Simulation summary

| compound | symmetry | theory | result |
|---|---|---|---|
| MnBaP$_{2}$ | Imm2 | r2SCAN meta-GGA | maximum local magnetic moment 3.70 Bohr magnetons; saturation magnetic polarisation J$_{s}$ 0.00 T; modulus of the electron spin polarization P(E$_{F}$) 0.0 %; lowest energy among non-FM spin configurations, referenced to FM -544 meV per magnetic atom |
| U$_{2}$GdO$_{5}$F | Imm2 | r2SCAN meta-GGA | maximum local magnetic moment 6.87 Bohr magnetons; saturation magnetic polarisation J$_{s}$ 0.28 T; lowest energy among non-FM spin configurations, referenced to FM -2 meV per magnetic atom |